Relaxed structures from a DFT study of the etch step (*N)2ZrF2 + HF(g) → (*N)ZrF3 + *NH (HF breaking the Zr-N back bond; once the site has reacted with 1 HF; Zr in place of the reacting Si atom; the site also has a dative bond to *NH; the site also has a dative bond to *NH2) on β-Si3N4(0001) with 6.0 NH2 and 6.0 NH per nm²

They can include metastable forms, forms that only their symmetry keeps from distorting, and reference structures, such as a clean host or a free molecule. Many lattices were held, and may come from another functional. Learned potentials proposed many of the starting structures, and made any amorphous part.

A slab (3 F, 45 H, 68 N, 44 Si and 1 Zr atoms), relaxed in r2SCAN+rVV10 with the first 60 atoms held:
161
Lattice="13.1581 0 0 -6.5791 11.3953 0 0 0 25" pbc="T T F"
H 10.907 0.976 6
H 6.859 1.361 6
H 1.971 1.461 6
H 4.328 4.775 6
H 0.28 5.159 6
H 8.55 5.26 6
H -2.251 8.573 6
H 6.859 8.958 6
H 1.971 9.058 6
H 4.546 1.866 6.36
H -0.657 2.727 6.36
H 9.269 3.005 6.359
H -2.033 5.664 6.36
H 5.922 6.525 6.36
H 2.689 6.803 6.359
H 4.546 9.463 6.36
H -0.657 10.323 6.36
H -3.89 10.602 6.359
N 8.772 0 7.197
Si 10.487 0.212 7.197
Si 7.731 1.379 7.197
Si 1.52 2.207 7.197
N -0.203 2.392 7.197
N 4.609 2.426 7.197
N 8.752 2.779 7.197
N 2.193 3.798 7.197
Si 3.908 4.011 7.197
Si 1.152 5.177 7.197
Si 8.099 6.006 7.197
N -1.97 6.225 7.197
N 6.376 6.191 7.197
N 2.173 6.577 7.197
N -4.386 7.597 7.197
Si -2.672 7.809 7.197
Si 7.731 8.975 7.197
Si 1.52 9.804 7.197
N -0.203 9.989 7.197
N 4.609 10.023 7.197
N -4.406 10.375 7.197
N 4.386 0 8.649
N 10.985 1.02 8.649
N 1.97 1.372 8.649
N 6.783 1.406 8.649
Si 5.059 1.591 8.649
Si -1.152 2.42 8.649
Si 9.251 3.586 8.649
N -2.193 3.799 8.649
N 4.406 4.818 8.649
N 0.203 5.205 8.649
N 8.549 5.171 8.649
Si -1.52 5.389 8.649
Si 5.427 6.218 8.649
Si 2.672 7.384 8.649
N 4.386 7.597 8.649
N -2.173 8.617 8.649
N 1.97 8.969 8.649
N 6.782 9.003 8.649
Si 5.059 9.188 8.649
Si -1.152 10.017 8.649
Si -3.908 11.183 8.649
N 8.775 0.011 10.128
Si 10.495 0.209 10.11
Si 7.734 1.397 10.105
Si 1.509 2.193 10.125
N -0.224 2.409 10.11
N 4.614 2.415 10.091
N 8.75 2.804 10.1
Si 3.911 4 10.11
Si 1.16 5.182 10.113
Si 8.076 6.001 10.099
N -1.943 6.224 10.091
N 6.353 6.183 10.097
N 2.178 6.591 10.098
N 8.77 7.579 10.124
Si -2.67 7.798 10.096
Si 7.74 8.964 10.096
Si 1.518 9.809 10.102
N -0.204 9.98 10.082
N 4.621 10.018 10.098
N -4.358 10.322 10.059
N 2.193 3.79 10.16
N 1.941 1.279 11.489
Si 5.067 1.574 11.538
Si -1.203 2.439 11.537
N -2.18 8.61 11.544
Si -1.141 9.988 11.537
Si -3.866 11.162 11.474
N 10.984 1.015 11.58
N 6.79 1.44 11.561
Si 9.224 3.628 11.556
N 10.939 3.831 11.617
N 4.395 4.794 11.579
N 0.228 5.187 11.585
N 8.516 5.199 11.566
Si -1.497 5.403 11.554
Si 5.405 6.203 11.558
Si 2.674 7.414 11.554
N 4.396 7.603 11.631
N 1.963 8.984 11.557
N 6.821 9.051 11.565
Si 5.093 9.189 11.551
N -2.162 11.372 11.599
N 4.435 2.399 12.893
N 8.736 2.746 12.941
N -2.046 6.271 12.917
N 6.43 6.274 12.924
N 2.198 6.532 12.937
N -0.156 9.985 12.92
N 4.601 10.067 12.923
Si 10.454 0.197 13.038
Si 7.717 1.37 13.025
Si 8.121 6.076 13.01
Si -2.673 7.853 13.02
Si 7.743 9.055 13.039
Si 1.535 9.802 13.038
N -4.387 10.464 12.974
N 8.755 0.005 13.136
N -0.306 2.495 13.051
Si 3.894 4.024 13.065
Si 1.165 5.176 13.066
N -4.384 7.672 13.168
N 2.199 3.825 13.418
Zr 1.784 1.669 13.532
H -0.369 3.445 13.45
H -2.444 5.64 13.612
H 2.945 6.515 13.631
H 6.03 6.883 13.634
H -3.607 10.342 13.629
H -0.557 10.569 13.649
H -0.917 1.992 13.71
H 9.441 2.806 13.67
H 4.53 1.866 13.753
H 4.736 9.532 13.774
N 6.75 1.329 14.444
N 4.512 4.846 14.437
N 0.076 5.161 14.398
N 8.671 5.247 14.423
N -2.231 8.741 14.423
N 10.915 0.959 14.516
H 5.5 5.046 14.49
H -0.606 5.902 14.456
N 1.892 9.045 14.529
N 6.778 9.065 14.477
H 8.307 4.319 14.594
H 1.733 8.051 14.618
H -1.257 8.89 14.644
F 0.523 0.685 14.751
H 6.238 2.132 14.777
H 6.599 10.011 14.809
F 3.126 1.24 14.922
H 11.802 0.728 14.956
H 2.206 3.917 15.015
H 2.706 9.331 15.052
H 7.069 0.754 15.211
H 10.187 1.096 15.201
H 7.224 8.554 15.231
H 4.106 4.611 15.335
H 0.479 4.931 15.299
H 8.686 5.794 15.273
H -2.776 8.559 15.255
F 2.166 3.98 16.006

A slab (3 F, 45 H, 68 N, 44 Si and 1 Zr atoms), relaxed in r2SCAN+rVV10 with the first 60 atoms held:
161
Lattice="13.1581 0 0 -6.5791 11.3953 0 0 0 25" pbc="T T F"
H 10.907 0.976 6
H 6.859 1.361 6
H 1.971 1.461 6
H 4.328 4.775 6
H 0.28 5.159 6
H 8.55 5.26 6
H -2.251 8.573 6
H 6.859 8.958 6
H 1.971 9.058 6
H 4.546 1.866 6.36
H -0.657 2.727 6.36
H 9.269 3.005 6.359
H -2.033 5.664 6.36
H 5.922 6.525 6.36
H 2.689 6.803 6.359
H 4.546 9.463 6.36
H -0.657 10.323 6.36
H -3.89 10.602 6.359
N 8.772 0 7.197
Si 10.487 0.212 7.197
Si 7.731 1.379 7.197
Si 1.52 2.207 7.197
N -0.203 2.392 7.197
N 4.609 2.426 7.197
N 8.752 2.779 7.197
N 2.193 3.798 7.197
Si 3.908 4.011 7.197
Si 1.152 5.177 7.197
Si 8.099 6.006 7.197
N -1.97 6.225 7.197
N 6.376 6.191 7.197
N 2.173 6.577 7.197
N -4.386 7.597 7.197
Si -2.672 7.809 7.197
Si 7.731 8.975 7.197
Si 1.52 9.804 7.197
N -0.203 9.989 7.197
N 4.609 10.023 7.197
N -4.406 10.375 7.197
N 4.386 0 8.649
N 10.985 1.02 8.649
N 1.97 1.372 8.649
N 6.783 1.406 8.649
Si 5.059 1.591 8.649
Si -1.152 2.42 8.649
Si 9.251 3.586 8.649
N -2.193 3.799 8.649
N 4.406 4.818 8.649
N 0.203 5.205 8.649
N 8.549 5.171 8.649
Si -1.52 5.389 8.649
Si 5.427 6.218 8.649
Si 2.672 7.384 8.649
N 4.386 7.597 8.649
N -2.173 8.617 8.649
N 1.97 8.969 8.649
N 6.782 9.003 8.649
Si 5.059 9.188 8.649
Si -1.152 10.017 8.649
Si -3.908 11.183 8.649
N 8.774 0.014 10.141
Si 10.498 0.207 10.111
Si 7.731 1.401 10.108
Si 1.515 2.193 10.124
N -0.221 2.406 10.11
N 4.612 2.414 10.091
N 8.754 2.803 10.102
N 2.194 3.792 10.146
Si 3.91 4.002 10.107
Si 1.159 5.18 10.112
Si 8.078 6.002 10.1
N -1.949 6.22 10.093
N 6.355 6.186 10.096
N 2.176 6.591 10.098
N 8.769 7.582 10.124
Si -2.67 7.798 10.098
Si 7.738 8.967 10.095
Si 1.516 9.811 10.099
N -0.206 9.984 10.086
N 4.616 10.016 10.091
N -4.359 10.323 10.061
N 1.959 1.284 11.485
Si 5.054 1.569 11.537
Si -1.188 2.434 11.543
N -2.173 8.602 11.547
Si 5.083 9.186 11.546
Si -1.146 9.984 11.542
Si -3.878 11.155 11.486
N 11 1.003 11.587
N 6.782 1.447 11.567
Si 9.234 3.63 11.555
N -2.208 3.826 11.628
N 4.403 4.799 11.57
N 0.225 5.196 11.581
N 8.524 5.198 11.564
Si -1.497 5.407 11.559
Si 5.412 6.207 11.56
Si 2.67 7.411 11.552
N 4.39 7.602 11.631
N 1.957 8.984 11.554
N 6.808 9.061 11.556
N -2.168 11.366 11.607
N 4.399 2.391 12.892
N 8.747 2.745 12.938
N -2.026 6.275 12.933
N 6.426 6.264 12.931
N 2.179 6.554 12.944
N -0.157 9.998 12.931
N 4.549 10.037 12.924
Si 10.45 0.194 13.037
Si 7.716 1.383 13.025
N -0.273 2.468 13.049
Si 3.879 4.037 13.046
Si 8.12 6.075 13.011
Si -2.677 7.852 13.028
Si 7.721 9.04 13.037
Si 1.533 9.805 13.021
N -4.402 10.45 12.981
Si 1.17 5.178 13.054
N 8.744 0.012 13.167
N -4.385 7.671 13.156
N 2.195 3.834 13.312
Zr 1.875 1.771 13.514
H -0.351 3.409 13.465
H -2.43 5.646 13.628
H 2.932 6.529 13.632
H 6.091 6.953 13.609
H 4.165 9.397 13.62
H -3.621 10.323 13.633
H -0.557 10.609 13.639
H -0.866 1.94 13.706
H 9.442 2.823 13.675
H 4.581 1.895 13.762
N 6.734 1.373 14.442
N 4.469 4.847 14.437
N 0.111 5.124 14.416
N 8.681 5.249 14.423
N -2.251 8.746 14.425
N 6.709 8.929 14.423
N 2.103 9.003 14.434
N 10.956 0.943 14.509
H 5.438 5.125 14.499
H -0.569 5.859 14.545
H 6.037 9.681 14.512
H 8.293 4.332 14.599
H 1.789 8.061 14.621
H 6.251 2.206 14.748
H -1.29 8.928 14.666
F 0.657 0.816 14.9
H 11.827 0.662 14.95
F 3.166 1.352 14.978
H 7.077 0.853 15.237
H 10.247 1.133 15.202
H -2.859 8.719 15.231
H 4.083 4.544 15.321
H 0.545 4.845 15.286
H 8.661 5.812 15.265
H 7.259 8.9 15.277
H 2.141 9.562 15.275
H -5.126 11.173 15.801
F -4.767 10.456 16.322

A slab (3 F, 45 H, 68 N, 44 Si and 1 Zr atoms), relaxed in r2SCAN+rVV10 with the first 60 atoms held:
161
Lattice="13.1581 0 0 -6.5791 11.3953 0 0 0 25" pbc="T T F"
H 10.907 0.976 6
H 6.859 1.361 6
H 1.971 1.461 6
H 4.328 4.775 6
H 0.28 5.159 6
H 8.55 5.26 6
H -2.251 8.573 6
H 6.859 8.958 6
H 1.971 9.058 6
H 4.546 1.866 6.36
H -0.657 2.727 6.36
H 9.269 3.005 6.359
H -2.033 5.664 6.36
H 5.922 6.525 6.36
H 2.689 6.803 6.359
H 4.546 9.463 6.36
H -0.657 10.323 6.36
H -3.89 10.602 6.359
N 8.772 0 7.197
Si 10.487 0.212 7.197
Si 7.731 1.379 7.197
Si 1.52 2.207 7.197
N -0.203 2.392 7.197
N 4.609 2.426 7.197
N 8.752 2.779 7.197
N 2.193 3.798 7.197
Si 3.908 4.011 7.197
Si 1.152 5.177 7.197
Si 8.099 6.006 7.197
N -1.97 6.225 7.197
N 6.376 6.191 7.197
N 2.173 6.577 7.197
N -4.386 7.597 7.197
Si -2.672 7.809 7.197
Si 7.731 8.975 7.197
Si 1.52 9.804 7.197
N -0.203 9.989 7.197
N 4.609 10.023 7.197
N -4.406 10.375 7.197
N 4.386 0 8.649
N 10.985 1.02 8.649
N 1.97 1.372 8.649
N 6.783 1.406 8.649
Si 5.059 1.591 8.649
Si -1.152 2.42 8.649
Si 9.251 3.586 8.649
N -2.193 3.799 8.649
N 4.406 4.818 8.649
N 0.203 5.205 8.649
N 8.549 5.171 8.649
Si -1.52 5.389 8.649
Si 5.427 6.218 8.649
Si 2.672 7.384 8.649
N 4.386 7.597 8.649
N -2.173 8.617 8.649
N 1.97 8.969 8.649
N 6.782 9.003 8.649
Si 5.059 9.188 8.649
Si -1.152 10.017 8.649
Si -3.908 11.183 8.649
N 8.777 0.014 10.119
Si 10.498 0.21 10.108
Si 7.738 1.398 10.101
Si 1.51 2.191 10.127
N -0.223 2.411 10.11
N 4.613 2.413 10.092
N 8.749 2.808 10.102
N 2.193 3.79 10.147
Si 3.907 3.998 10.101
Si 1.158 5.18 10.112
Si 8.079 6.002 10.099
N -1.946 6.223 10.093
N 6.356 6.18 10.097
N 2.175 6.587 10.096
N 8.769 7.581 10.122
Si -2.671 7.798 10.096
Si 7.736 8.966 10.103
Si 1.521 9.813 10.099
N -0.204 9.978 10.084
N 4.62 10.018 10.099
N -4.361 10.325 10.065
N 1.949 1.285 11.494
Si 5.07 1.562 11.53
Si -1.204 2.442 11.535
Si 2.674 7.417 11.545
N -2.18 8.605 11.547
N 1.976 8.993 11.548
Si -1.137 9.979 11.543
Si -3.871 11.165 11.483
N 10.982 1.021 11.576
N 6.79 1.439 11.557
Si 9.222 3.63 11.561
N 10.938 3.834 11.624
N 4.399 4.792 11.572
N 0.226 5.186 11.583
N 8.509 5.2 11.571
Si -1.495 5.408 11.558
Si 5.405 6.206 11.551
N 4.395 7.596 11.6
N 6.818 9.048 11.579
Si 5.085 9.183 11.554
N -2.161 11.364 11.604
N 4.444 2.386 12.891
N 6.405 6.249 12.941
N -2.028 6.273 12.933
N 2.186 6.547 12.924
N -0.151 9.974 12.932
N 4.561 10.034 12.928
Si 10.461 0.183 13.027
Si 7.725 1.363 13.014
N 8.73 2.751 12.95
Si 3.854 3.994 13.01
Si 8.105 6.075 13.015
Si -2.683 7.847 13.02
Si 1.546 9.798 13.037
N -4.384 10.472 12.99
N 8.763 0.006 13.109
N -0.303 2.495 13.05
Si 1.182 5.179 13.056
N -4.396 7.665 13.149
Si 7.746 9.063 13.059
N 2.191 3.82 13.328
H -0.362 3.446 13.443
Zr 1.801 1.726 13.539
H -2.435 5.641 13.623
H -3.59 10.32 13.623
H -0.537 10.593 13.642
H -0.915 1.998 13.714
H 9.462 2.767 13.657
H 2.777 6.768 13.723
H 5.953 6.783 13.681
H 4.538 1.859 13.755
H 5.031 9.677 13.763
N 6.757 1.281 14.439
N 0.126 5.149 14.421
N 8.665 5.256 14.429
N -2.27 8.753 14.423
N 10.931 0.956 14.502
H 5.594 4.645 14.454
N 4.576 4.689 14.487
H -0.555 5.886 14.534
N 1.875 9.045 14.539
N 6.825 9.208 14.495
H 8.365 4.304 14.587
H 1.413 8.154 14.674
H -1.304 8.933 14.654
F 0.571 0.761 14.814
H 6.252 2.074 14.802
H 4.388 6.032 14.804
H 2.842 8.935 14.821
H 11.821 0.698 14.925
F 3.127 1.471 15.014
F 4.342 7.075 15.005
H 6.895 10.099 14.976
H 6.603 8.441 15.11
H 7.12 0.709 15.19
H 10.204 0.973 15.205
H -2.833 8.582 15.245
H 4.243 4.138 15.277
H 0.557 4.884 15.296
H 8.665 5.798 15.283

A slab (2 F, 44 H, 68 N, 44 Si and 1 Zr atoms), relaxed in r2SCAN+rVV10 with the first 60 atoms held:
159
Lattice="13.1581 0 0 -6.5791 11.3953 0 0 0 25" pbc="T T F"
H 10.907 0.976 6
H 6.859 1.361 6
H 1.971 1.461 6
H 4.328 4.775 6
H 0.28 5.159 6
H 8.55 5.26 6
H -2.251 8.573 6
H 6.859 8.958 6
H 1.971 9.058 6
H 4.546 1.866 6.36
H -0.657 2.727 6.36
H 9.269 3.005 6.359
H -2.033 5.664 6.36
H 5.922 6.525 6.36
H 2.689 6.803 6.359
H 4.546 9.463 6.36
H -0.657 10.323 6.36
H -3.89 10.602 6.359
N 8.772 0 7.197
Si 10.487 0.212 7.197
Si 7.731 1.379 7.197
Si 1.52 2.207 7.197
N -0.203 2.392 7.197
N 4.609 2.426 7.197
N 8.752 2.779 7.197
N 2.193 3.798 7.197
Si 3.908 4.011 7.197
Si 1.152 5.177 7.197
Si 8.099 6.006 7.197
N -1.97 6.225 7.197
N 6.376 6.191 7.197
N 2.173 6.577 7.197
N -4.386 7.597 7.197
Si -2.672 7.809 7.197
Si 7.731 8.975 7.197
Si 1.52 9.804 7.197
N -0.203 9.989 7.197
N 4.609 10.023 7.197
N -4.406 10.375 7.197
N 4.386 0 8.649
N 10.985 1.02 8.649
N 1.97 1.372 8.649
N 6.783 1.406 8.649
Si 5.059 1.591 8.649
Si -1.152 2.42 8.649
Si 9.251 3.586 8.649
N -2.193 3.799 8.649
N 4.406 4.818 8.649
N 0.203 5.205 8.649
N 8.549 5.171 8.649
Si -1.52 5.389 8.649
Si 5.427 6.218 8.649
Si 2.672 7.384 8.649
N 4.386 7.597 8.649
N -2.173 8.617 8.649
N 1.97 8.969 8.649
N 6.782 9.003 8.649
Si 5.059 9.188 8.649
Si -1.152 10.017 8.649
Si -3.908 11.183 8.649
N 8.775 0.011 10.128
Si 10.496 0.209 10.109
Si 7.734 1.397 10.104
Si 1.512 2.193 10.126
N -0.223 2.409 10.109
N 4.614 2.414 10.093
N 8.749 2.805 10.1
N 2.193 3.791 10.145
Si 3.909 3.999 10.107
Si 1.16 5.181 10.111
Si 8.077 6.001 10.099
N -1.948 6.222 10.091
N 6.354 6.185 10.098
N 2.178 6.591 10.098
N 8.77 7.58 10.125
Si -2.67 7.798 10.096
Si 7.741 8.965 10.096
Si 1.519 9.809 10.101
N -0.204 9.978 10.083
N 4.621 10.017 10.1
N -4.357 10.322 10.061
N 1.949 1.281 11.488
Si 5.066 1.571 11.539
Si -1.202 2.44 11.534
N -2.178 8.605 11.548
Si -1.141 9.985 11.538
Si -3.868 11.165 11.477
N 10.983 1.016 11.579
N 6.79 1.44 11.562
Si 9.225 3.628 11.556
N 10.939 3.832 11.618
N 4.399 4.792 11.575
N 0.224 5.194 11.579
N 8.513 5.198 11.568
Si -1.497 5.405 11.554
Si 5.406 6.199 11.558
Si 2.674 7.412 11.554
N 4.397 7.599 11.631
N 1.968 8.986 11.556
N 6.822 9.046 11.568
Si 5.093 9.185 11.552
N -2.16 11.369 11.6
N 4.435 2.393 12.899
N 8.738 2.746 12.943
N -2.031 6.269 12.928
N 6.422 6.26 12.935
N 2.19 6.538 12.94
N -0.153 9.984 12.923
N 4.599 10.06 12.924
Si 10.46 0.194 13.036
Si 7.722 1.37 13.021
N -0.302 2.493 13.044
Si 3.866 4.016 13.046
Si 1.176 5.164 13.05
Si 8.116 6.07 13.014
Si -2.672 7.847 13.023
Si 7.75 9.055 13.039
Si 1.538 9.803 13.036
N -4.377 10.457 12.974
N 8.76 0.006 13.136
N -4.385 7.665 13.173
N 2.183 3.809 13.312
H -0.37 3.44 13.444
Zr 1.812 1.728 13.531
H -2.427 5.636 13.623
H 2.943 6.506 13.628
H 6.02 6.87 13.643
H -3.592 10.327 13.621
H -0.549 10.58 13.646
H -0.9 1.982 13.704
H 9.454 2.791 13.663
H 4.556 1.875 13.764
H 4.823 9.565 13.781
N 6.754 1.323 14.443
N 4.448 4.842 14.444
N 0.112 5.133 14.412
N 8.671 5.241 14.426
N -2.235 8.742 14.426
N 10.923 0.953 14.516
H 5.439 5.02 14.53
H -0.548 5.887 14.535
N 1.882 9.043 14.534
N 6.787 9.097 14.482
H 8.316 4.309 14.591
H 1.702 8.048 14.577
H -1.261 8.9 14.641
F 0.55 0.744 14.78
H 6.251 2.131 14.779
H 6.664 10.053 14.813
H 11.82 0.731 14.943
F 3.118 1.38 14.997
H 2.762 9.251 14.984
H 7.087 0.754 15.209
H 10.196 1.045 15.211
H 7.215 8.566 15.233
H 4.048 4.504 15.31
H 0.549 4.862 15.283
H 8.677 5.788 15.277
H -2.776 8.553 15.258
